O_i point defect near the interface of a-Al₂O₃ on a-In₃GaZn₂O₈, depth of 1.5 Å in amorphous Al₂O₃ from interface 2, 2 O neighbor(s) in charge state +2, 2 Al and 1 Ga neighbor(s) in charge state -2 by DFT-HSE06 (remark: one site in one model; its depth differs with its charge; this method missed its lab check) → transition level above valence band of amorphous In3GaZn2O8 (+1/0) 0.87 eV, transition level below conduction band of amorphous In3GaZn2O8 (+1/0) 1.39 eV, transition level above valence band of amorphous Al2O3 (+1/0) 1.31 eV, transition level below conduction band of amorphous Al2O3 (+1/0) 4.13 eV
C_O with added H near the a-HfO₂/a-In₃GaZn₂O₈ interface, 0.5 Å into the a-In₃GaZn₂O₈ from interface 1 by TASK (remark: one site in one model; the glass itself may hold the carrier; the passivant doesn't stay bonded at the defect; includes a wider rearrangement of the stack; the same calculation in HSE06 missed its lab check) → transition level above valence band of amorphous In3GaZn2O8 (+3/-1) 1.48 eV